compound & symmetry & method & formation energy from the elements [eV per atom] \\
\hline
Ba$_{3}$KO$_{2}$ & #59 & DFT (r2SCAN) & -1.78 \\
AsBa$_{2}$H$_{2}$PSr$_{2}$ & #4 & r2SCAN+rVV10 & -1.07 \\
CaKNaS$_{4}$Si & #24 & hybrid DFT (HSE06) & -1.44 \\
MgRu2Ir3 & P4mm & DFT (r2SCAN) & -0.09 \\
F$_{6}$Rb$_{3}$Sb & #14 & r2SCAN+rVV10 & -2.79 \\
W4GeSi7 & P4/mmm & DFT (r2SCAN) & 0.01 \\
CoH$_{6}$Mg$_{2}$ & #8 & DFT (r2SCAN) & -0.26 \\
KLaPb$_{4}$Se$_{6}$ & #141 & r2SCAN+rVV10 & -1.11 \\